C15H10O2 (P-1), at 2 GPa by DD-r2SCANH => calculated smallest direct gap 3.117 eV
Nb₂CdO₆ (C2/m), under biaxial strain of -3.6% in the (001) plane, other dimensions fixed by HSE06 => calculated smallest direct gap 4.691 eV, median energy of the optical transitions 9.294 eV